amorphous SiO2 with a surface OH density of 4.1 nm⁻², band of the antisymmetric Si-O stretch of O bonded to two Si (the lower in wavenumber of 2 such; one mode per cell) at the reacting site after the step O-H* + O-SiH3* → (O)2SiH2* + H2 (earlier: SiH3(NiPr2) binds at O-H and loses NiPr2 as HNiPr2), 1.5 nm² cell / GGA-PBEsol (remark: one small patch, and a learned potential made the glass; the product may have lower forms) / mean internuclear distance r of the bonds taking part in the stretch: 1.649 Å
β-Si3N4(0001) covered with NH2 (6.0 nm⁻²) and NH (6.0 nm⁻²), band of the antisymmetric N-H stretch of weakly hydrogen-bonded NH2 bonded to Si (7 modes per cell) at the reacting site before the step N-H* + MoCl5 → N-MoCl4* + HCl, 1.5 nm² cell / GGA-PBEsol / mean internuclear distance r of the bonds taking part in the stretch: 1.023 Å
Si(111), with one H on each top Si atom, band of the Si-H stretch of SiH bonded to three Si (4 modes per cell) at the reacting site before the step Si-H* + MoO2Cl2 → Si-MoO2Cl* + HCl, 1.2 nm² cell / r2SCAN+rVV10 / mean internuclear distance r of the bonds taking part in the stretch: 1.495 Å / Cartesian harmonic force constant k coupling the two atoms along their bond: 15.9 eV/Å²
α-Al2O3(0001) (hydroxylated, bridging OH: 15.3 nm⁻²), band of the antisymmetric C-H stretch of CH3 bonded to C (4 modes per cell) at the reacting site after the step O-H* + Hf(MeCp)2Me(OMe) → O-Hf(MeCp)2(OMe)* + CH4, 1.4 nm² cell / rev-vdW-DF2 (remark: the product may have lower forms) / mean internuclear distance r of the bonds taking part in the stretch: 1.103 Å
AlN(0001), with OH on three in four of the top Al atoms and H2O on the rest, band of the O-H stretch of hydrogen-bonded OH bonded to Al (one mode per cell), 1.0 nm² cell / r2SCAN+rVV10 (remark: the slab has an unscreened polarization field) / mean internuclear distance r of the bonds taking part in the stretch: 0.970 Å / H···O hydrogen-bond length: 2.18 Å
clean monoclinic HfO2(-111) surface, band of the antisymmetric C-H stretch of CH3 bonded to N (the higher in wavenumber of 2 such; one mode per cell) at the reacting site after the step SiMe3(NMe2) → SiMe3* + NMe2*, 1.3 nm² cell / rev-vdW-DF2 (remark: the product may have lower forms) / mean internuclear distance r of the bonds taking part in the stretch: 1.103 Å
hydrogen-covered (100) face of Si0.5Ge0.5 (2×1 phase, one H bound to each dimer atom), band of the Si-H stretch of SiH bonded to three Ge (one mode per cell) at the reacting site after the step Si-H* + Hf(NMe2)4 → Si-Hf(NMe2)3* + HNMe2, 1.2 nm² cell / rev-vdW-DF2 (remark: one random arrangement of the alloy; the product may have lower forms) / mean internuclear distance r of the bonds taking part in the stretch: 1.511 Å
Ge(100)-(2×1), with one Cl on each dimer atom, band of the Ge-Cl stretch of Cl bonded to Ge (mixed with the motion of the slab's own bonds; 8 modes per cell), 1.3 nm² cell / rev-vdW-DF2 / mean internuclear distance r of the bonds taking part in the stretch: 2.171 Å
uncovered (111) face of copper, band of the C-H stretch of CH bonded to two C (4 modes per cell) at the reacting site after the step aniline → NHPh* + H* (aniline dissociates at a bond to H), 0.9 nm² cell / rev-vdW-DF2 (remark: the product may have lower forms) / mean internuclear distance r of the bonds taking part in the stretch: 1.094 Å
TiN(111), with a full layer of NH in the places of the next N, band of the N-H stretch of NH bonded to three Ti (12 modes per cell), 0.9 nm² cell / rev-vdW-DF2 (remark: an idealized termination) / mean internuclear distance r of the bonds taking part in the stretch: 1.025 Å